First-principles data

When monoclinic C6H16Cu2F4N2O6P2 (P21/c) is calculated with r2SCAN+rVV10, the energy separation between the spin-up and spin-down valence band maxima is 0.13 eV and the conduction band edge splitting ΔEc between spin channels is 3.11 eV.